Q: What does r²SCAN+rVV10 give for alpha-PbAlO(BO$_{3}$)?
A: The enthalpy of formation is -2.6 eV atom⁻¹.

Task: estimate the HSE06+D3 result for NdGaO3 (Pnma).
Answer: enthalpy of formation -2.9 eV atom⁻¹

Task: estimate the PBE+D3 result for γ-InSe (R3m).
Answer: enthalpy of formation -0.5 eV atom⁻¹
When InSe (R3m) is measured, the formation enthalpy is -118 kJ/mol (rhombohedral, 298 K).

Q: What does optB86b-vdW give for AgAsSe$_{2}$ (R$\bar{3}$m)?
A: The enthalpy of formation is -0.1 eV atom⁻¹.
Experiment gives AgAsSe2 (phase not stated) a formation enthalpy of -54.4 kJ/mol (298 K, EMF).

Task: estimate the DFT (PBEsol) result for Sr$_{4}$V$_{2}$O$_{4}$(Se$_{2}$O$_{5}$)(SeO$_{3}$)$_{4}$ (Fdd2).
Answer: enthalpy of formation -1.8 eV atom⁻¹

Task: estimate the rVV10 result for beta-LiAl (Fd-3m).
Answer: enthalpy of formation -0.2 eV atom⁻¹
Experimentally, LiAl (Fd-3m) has a formation enthalpy of -48.1 kJ/mol (298 K).

Q: What does HSE06+D3 give for chalcopyrite TlCuSe$_{2}$?
A: The enthalpy of formation is -0.3 eV atom⁻¹.
Experimentally, it has a formation enthalpy of -97.91 kJ/mol, or -0.2537 eV/atom (298 K, EMF).

Task: estimate the HSE06 hybrid DFT result for alpha-moly disilicide.
Answer: enthalpy of formation -0.5 eV atom⁻¹
In the lab, it shows a formation enthalpy of -131.9 kJ/mol, or -0.4557 eV/atom (298 K).